1. Mo(CH2CHCH2)Cp(CO)2 adsorbed on Mo(110) precovered with 1.1 (Cp) per nm², 1.75 nm² cell: rev-vdW-DF2 (remark: it may split as it lands) shortest Mo(adsorbate)–Mo(surface) bond length 2.63 angstrom, nearest surface Mo distance from adsorbate C 2.09 angstrom, nearest surface Mo distance from adsorbate H 2.07 angstrom, nearest surface Mo distance from adsorbate O 2.08 angstrom, intra-adsorbate C–H bond length 1.16 angstrom, longest Mo-C bond length in the adsorbate 2.62 angstrom